According to PBEsol at r2SCAN's lattice, Zr on Al's site next to interstitial H in alpha-Al2O3 (R-3c) (charge -1, C3 symmetry, local vibrational mode: the 2nd highest of 2, 2-fold degenerate) has a harmonic vibrational wavenumber of 1129 1/cm. According to HSE, a regular Al-O bond near the interface of Al2O3 on GaN(0001) (1.6 Å into the amorphous Al2O3 from interface 1, the Ga face, (0001), of GaN against Al2O3, total charge 0, reaction: Al-O + H2O → Al-OH + H-O) (remark: one path at one site in one model; the bonds that change differ from those named; not checked against measurements) has an E_IS relative to neutral site + H₂O(g) of 0.35 eV and an energy change from the isolated neutral site and gaseous H₂O to the final state of 0.86 eV. At the r2SCAN+rVV10 level, monoclinic (P21/c) Hf0.5Zr0.5O2 with Gd on 6.25% of the cation sites and compensating vacancies on 1.56% of the O sites (stress-free, one quasi-random Hf15Zr15Gd2O63 cell) shows a density of 7.904 g/cm3 and an effective polar-mode frequency of 342 1/cm. According to HSE06 on r2SCAN geometries, a Zn atom (bonded to 4 O at 1.94 to 2.05 Å) in amorphous 2:1:1 indium-gallium-zinc oxide (defect-free quenched configuration #6) (remark: such values missed their lab check; a learned potential made the glass; the sign means little, as η is near 1) has a C_Q(⁶⁷Zn) of -22.7 MHz.